First-principles data

Crystal & Theory & Remark & low-frequency dielectric constant \\
\hline
glassy 57.4SiO2–36.2BaO–6.4Al2O3 (mol%) & DFT-r2SCAN & a learned potential made the glass & 8.78 \\
amorphous Sn59Al22W19 oxide & DFT-r2SCAN & a learned potential made the glass & 13.1 \\
glassy 85TiO2–15ZrO2 (mol%) & DFT-r2SCAN & a learned potential made the glass & 30.5 \\
glassy 81SiO2–15.5P2O5–3.6Al2O3 (mol%) & DFT-r2SCAN & a learned potential made the glass & 4.05 \\
amorphous Hf89Al11 oxynitride with 25% N & DFT-r2SCAN & a learned potential made the glass & 22.3 \\
glassy 56SiO2–36GeO2–8CaO (mol%) & DFT-r2SCAN & a learned potential made the glass & 5.37 \\
glassy Ge22As13Se59Te6 & DFT-r2SCAN & a learned potential made the glass & 10.4 \\
glassy 19Nb2O5–8.3PbO–72.6TeO2 (mol%) & DFT-r2SCAN & a learned potential made the glass & 25.1 \\